DFT results

* beta-La2WO6 (P212121): r2SCAN (remark: signs depend on the cell's orientation) piezoelectric stress coefficient (e14) -0.38 C/m², piezoelectric stress coefficient (e25) -0.55 C/m², piezoelectric stress coefficient (e36) 0.39 C/m²
* ordered Hf0.875Ti0.125O2 (P1), holes: r2SCAN+SOC Seebeck coefficient at 900 K (doping 1e+18 per cm³) 806 μV/K, Seebeck coefficient at 900 K (doping 1e+19 per cm³) 607 μV/K, Seebeck coefficient at 900 K (doping 1e+20 per cm³) 410 μV/K, Seebeck coefficient at 900 K (doping 1e+21 per cm³) 218 μV/K